Computed values

hybrid DFT (HSE06) gives a germanium-on-silicon substitution next to copper in an interstitial position in alpha-quartz SiO2 (charge +2, spin 1/2, about C1 symmetry, nucleus: Cu with 4 O at 1.88 to 2.24 Å, part of the defect and with the most spin) (remark: transition-metal guests' couplings missed their lab check; the orbital term is left out, and may be large) an axial ⁶³Cu hyperfine coupling b (A∥ = a + 2b) of 289 MHz. DD-PBE0 on HSE06 geometries gives a carbon-on-oxygen substitution next to copper in an interstitial position in alpha-Al2O3 in R-3c (charge 0, spin 1/2, about C1 symmetry, nucleus: Cu with 1 C at 1.91 Å, 5 O at 2.04 to 2.10 Å and 2 Al at 2.21 to 2.23 Å, part of the defect and with the most spin) (remark: transition-metal guests' couplings missed their lab check; the orbital term is left out, and may be large) an axial ⁶³Cu hyperfine coupling b (A∥ = a + 2b) of 197 MHz.